- Hf₂N₂O (space group C2/c), -2% biaxial strain in the (001) plane: SevenNet-0 (machine-learned potential) elastic strain energy 11.19 meV per atom, mean in-plane stress (negative in compression) -7.068 GPa
- YAlN₂ (space group P3m1): LDA theoretical bandgap energy 1.80 eV
- GeSn₇ (space group P-43m), +1.6% uniaxial strain along [110]: PET-OMat-S (machine-learned potential) elastic strain energy 1.312 meV per atom, tension-positive uniaxial stress 0.785 GPa
- H₄MnO₂Cl₂ (space group C2/m): PBE highest spin moment of any atom 4.492 Bohr magnetons
- Pb7Se6Te (space group C2/m): LDA G_Hill 33.41 GPa, VRH-averaged elastic modulus E 83.87 GPa, ν_H 0.255, isotropic aggregate V_P 3.403 km s⁻¹, speed of sound (shear waves, polycrystal) 1.952 km s⁻¹, Debye temperature from elastic constants 213.2 K
- CaSrNF (space group R3m), -0.5% biaxial strain in the (0001) plane: PBEsol static dielectric constant κ 20.8
- Zr2N2O (space group I4/mmm), at 4.5 GPa: HSE06@PBE theoretical minimum direct band gap 3.355 eV
- TaNbAl₁₀ (space group P312), +1.5% biaxial strain in the (0001) plane: PET-OMAD-S (machine-learned potential) elastic strain energy 4.350 meV per atom, mean in-plane stress (negative in compression) 2.602 GPa